Relaxed structures from a DFT study of Si on Sb's site in BiSbTe3 (P2/m)

They can include metastable forms and reference structures, such as a clean host or a free molecule. Learned potentials proposed many of the starting structures, and made any amorphous part.

A periodic cell (Bi10Sb9SiTe30, net moment 1 μB), relaxed in DD-RSH-CAM:
50
Lattice="-7.5259 8.6777 0.0044 5.0161 4.3389 10.3884 2.5098 8.6777 -10.3928" pbc="T T T"
Sb 1.258 10.884 -8.407
Bi -2.521 13.041 -8.34
Te 0.11 13.032 -6.753
Te 0.101 8.67 -6.742
Te 3.708 10.854 -6.655
Te -3.841 15.198 -6.66
Te -1.198 6.515 -3.756
Te -1.229 15.176 -3.752
Te -5.081 13.048 -3.682
Te 2.328 8.87 -3.601
Te -0.991 10.845 -3.616
Te 2.307 12.799 -3.563
Si 1.241 10.796 -2.058
Sb 1.238 6.538 -2.003
Bi -2.455 8.673 -2.011
Sb -6.274 10.84 -2.026
Bi -2.463 12.994 -2.01
Bi 5.009 12.971 -2.029
Sb 1.212 15.102 -2.003
Bi -2.525 17.367 -2.024
Te 0.009 4.361 -0.028
Te -3.753 6.509 -0.01
Te 0.043 8.739 -0.025
Te -3.767 10.845 -0.003
Te 3.694 10.836 -0.022
Te 0.041 12.963 0
Te -3.75 15.185 0.009
Te 3.753 15.192 -0.009
Te 0.012 17.339 -0.031
Sb -1.199 6.58 1.921
Sb 6.23 10.862 1.929
Sb -1.21 15.151 1.938
Bi 2.5 4.351 2.033
Bi -5.03 8.687 2.041
Sb -1.233 10.852 2.003
Bi 2.498 13.031 2.038
Bi 2.532 8.692 2.075
Te 1.202 6.499 3.743
Te -2.408 8.656 3.675
Te 5.137 8.66 3.656
Te -2.409 13.003 3.667
Te 1.218 15.19 3.741
Te 1.211 10.855 3.772
Te 3.786 6.49 6.619
Te -3.709 10.837 6.636
Te -0.095 8.648 6.692
Te -0.066 13.047 6.702
Bi 2.504 8.651 8.328
Sb -1.254 10.827 8.367
Te -2.501 13.003 10.359

A periodic cell (Bi10Sb9SiTe30, charge -1), relaxed in DD-RSH-CAM:
50
Lattice="-7.5259 8.6777 0.0044 5.0161 4.3389 10.3884 2.5098 8.6777 -10.3928" pbc="T T T"
Sb 1.257 10.878 -8.399
Bi -2.515 13.05 -8.345
Te 0.103 8.658 -6.734
Te 0.099 13.013 -6.748
Te -3.82 15.194 -6.658
Te 3.715 10.86 -6.647
Te -1.223 15.169 -3.751
Te -1.2 6.512 -3.747
Te -5.086 13.048 -3.67
Te 2.339 8.838 -3.596
Te -1.04 10.833 -3.642
Te 2.338 12.861 -3.578
Sb 1.249 6.543 -2
Bi -2.439 8.683 -2.015
Sb -6.283 10.835 -2.014
Si 1.233 10.824 -2.025
Bi -2.456 12.974 -2.03
Bi 4.988 12.973 -2.026
Sb 1.218 15.102 -2.005
Bi -2.533 17.357 -2.032
Te 0.003 4.348 -0.011
Te -3.766 6.505 -0.005
Te 0.024 8.71 -0.006
Te -3.76 10.848 -0.003
Te 3.722 10.847 -0.017
Te 0.036 12.981 0.001
Te -3.759 15.187 -0.001
Te 3.76 15.186 -0.008
Te 0.006 17.346 -0.015
Sb -1.195 6.577 1.907
Sb 6.234 10.84 1.92
Sb -1.194 15.142 1.916
Bi 2.503 4.356 2.027
Bi -5.047 8.686 2.034
Bi 2.539 8.688 2.043
Sb -1.229 10.849 1.99
Bi 2.511 13.029 2.037
Te 5.136 8.667 3.648
Te 1.216 6.523 3.725
Te -2.406 8.666 3.657
Te -2.405 12.998 3.66
Te 1.203 15.188 3.727
Te 1.216 10.852 3.755
Te 3.788 6.493 6.638
Te -3.729 10.835 6.638
Te -0.092 8.664 6.715
Te -0.076 13.036 6.721
Bi 2.51 8.658 8.346
Sb -1.269 10.832 8.384
Te -2.502 13.015 10.362
